| crystal | space group | system | theory | remark | result |
|---|---|---|---|---|---|
| orthorhombic Ag2SnTeS2 | Imm2, orthorhombic | free carriers (electrons) | r2SCAN + SOC | The undoped crystal's own electrons and holes change the coefficient by 10 μV/K or more up to 10¹⁸ per cm³ at 600 K and up to 10¹⁹ at 900 K, and the second set's often at heavier doping and lower temperature too. Those values hang on the gap, and on giving electrons and holes the same relaxation time. r2SCAN usually makes a gap too narrow. HSE06 gives these bands a gap of 0.94 eV | 600 K Seebeck coefficient when doped to 1e+18 carriers per cubic centimeter -266 μV/K; 600 K Seebeck coefficient when doped to 1e+19 carriers per cubic centimeter -146 μV/K; 600 K Seebeck coefficient when doped to 1e+20 carriers per cubic centimeter -92 μV/K |
| rhombohedral yttrium silver telluride YAg3Te3 | R-3, rhombohedral | free carriers (electrons) | HSE06 + SOC | - | 600 K Seebeck coefficient when doped to 1e+18 carriers per cubic centimeter -651 μV/K; 600 K Seebeck coefficient when doped to 1e+19 carriers per cubic centimeter -455 μV/K; 600 K Seebeck coefficient when doped to 1e+20 carriers per cubic centimeter -274 μV/K; 600 K Seebeck coefficient when doped to 1e+21 carriers per cubic centimeter -114 μV/K |
| orthorhombic thallium fluoride TlF | Pbcm, orthorhombic | hole transport | r2SCAN + SOC | - | 600 K Seebeck coefficient when doped to 1e+18 carriers per cubic centimeter 831 μV/K; 600 K Seebeck coefficient when doped to 1e+19 carriers per cubic centimeter 632 μV/K; 600 K Seebeck coefficient when doped to 1e+20 carriers per cubic centimeter 435 μV/K; 600 K Seebeck coefficient when doped to 1e+21 carriers per cubic centimeter 242 μV/K |
| monoclinic K3MoO3(PO4) | C2/m, monoclinic | free carriers (electrons) | HSE06 + SOC | The electrons are so heavy that they may hop rather than move in bands, which the calculation assumes | 600 K Seebeck coefficient when doped to 1e+18 carriers per cubic centimeter -750 μV/K; 600 K Seebeck coefficient when doped to 1e+19 carriers per cubic centimeter -552 μV/K; 600 K Seebeck coefficient when doped to 1e+20 carriers per cubic centimeter -353 μV/K; 600 K Seebeck coefficient when doped to 1e+21 carriers per cubic centimeter -152 μV/K |
| orthorhombic copper platinum gallium oxide CuPtGaO4 | Imma, orthorhombic | free carriers (electrons) | HSE06 + SOC | - | 600 K Seebeck coefficient when doped to 1e+18 carriers per cubic centimeter -529 μV/K; 600 K Seebeck coefficient when doped to 1e+19 carriers per cubic centimeter -334 μV/K; 600 K Seebeck coefficient when doped to 1e+20 carriers per cubic centimeter -167 μV/K; 600 K Seebeck coefficient when doped to 1e+21 carriers per cubic centimeter -103 μV/K |
| monoclinic Y2Te4O11 | C2/c, monoclinic | hole transport | HSE06 + SOC | - | 600 K Seebeck coefficient when doped to 1e+18 carriers per cubic centimeter 734 μV/K; 600 K Seebeck coefficient when doped to 1e+19 carriers per cubic centimeter 536 μV/K; 600 K Seebeck coefficient when doped to 1e+20 carriers per cubic centimeter 339 μV/K; 600 K Seebeck coefficient when doped to 1e+21 carriers per cubic centimeter 150 μV/K |
| monoclinic SbO2F | Cc, monoclinic | free carriers (electrons) | HSE06 + SOC | - | 600 K Seebeck coefficient when doped to 1e+18 carriers per cubic centimeter -485 μV/K; 600 K Seebeck coefficient when doped to 1e+19 carriers per cubic centimeter -290 μV/K; 600 K Seebeck coefficient when doped to 1e+20 carriers per cubic centimeter -119 μV/K |
| cubic silver molybdenum oxide Ag2MoO4 | Fd-3m, cubic | free carriers (electrons) | r2SCAN + SOC | - | 600 K Seebeck coefficient when doped to 1e+18 carriers per cubic centimeter -607 μV/K; 600 K Seebeck coefficient when doped to 1e+19 carriers per cubic centimeter -411 μV/K; 600 K Seebeck coefficient when doped to 1e+20 carriers per cubic centimeter -230 μV/K; 600 K Seebeck coefficient when doped to 1e+21 carriers per cubic centimeter -122 μV/K |